Simulation summary

[rev-vdW-DF2] trigonal In₂Ga₂SeTe₃ [P3m1, no. 156], Cd-for-In substitution (site 1 of 2), 1 in 8: ΔE_sub = 0.49 eV
[HSE06+D3(BJ)] Sb2AsS2 [C2/m], B substituting for As, 1 in 6 (remark: doubtful: it includes the strain energy of another functional's geometry): ΔE_sub = 2.32 eV
[r²SCAN] D019 Ni₃In, Cd-for-In substitution, 1 in 6: ΔE_sub = 0.79 eV
[r²SCAN] rhombohedral Zn₂In₂S₅ [R3m, no. 160], Ag-for-Zn substitution (site 1 of 2), 1 in 8 (remark: doubtful: it includes the strain energy of another functional's geometry): ΔE_sub = 1.54 eV
[SevenNet-0 (machine-learned potential)] tetragonal BaSc₄Al₅ [P4/mmm, no. 123], Ga-for-Al substitution (site 3 of 3), 1 in 20: ΔE_sub = -0.36 eV
[vdW-DF2] trigonal ordered WS₀.₂₅Te₁.₇₅ [P3m1, no. 156], As-for-Te substitution (site 1 of 7), 1 in 28 (remark: doubtful: it includes the strain energy of another functional's geometry): ΔE_sub = 0.47 eV
[PBEsol] cubic Ru₃Sn₇ [Im3̄m, no. 229], Cu-for-Sn substitution (7-fold site), 1 in 28 (remark: doubtful): ΔE_sub = 2.01 eV
[HSE06] Zr4NbAu3 [P4/mmm], Cd substituting for Au (8-fold site), 1 in 12: ΔE_sub = 0.95 eV